Calculated properties

Within HSE06 on r2SCAN geometries, Ta-doped cubic SrTiO₃ (Pm-3m) with 12.5% of the Ti sites substituted (2.1×10²¹ cm⁻³) (periodically repeated neutral dopants, lattice constants fixed at the undoped r2SCAN values, no SOC) (remark: not checked against measurements; forms that distort the whole host were lower) is found to have a centroid of the lowest majority-spin Ta d-derived conduction-band level above the VBM of 6.35 eV, a minimum energy of the lowest spin-majority Ta d level in the CB, measured from the valence band maximum of 6.33 eV, a lowest majority-spin Ta d CB resonance, upper edge above Ev of 6.36 eV, an electron filling of the lowest-lying majority-spin tantalum d level within the conduction band of 0.0 % and a Ta contribution to the lowest Ta d level in the conduction band, majority-spin channel of 54 %.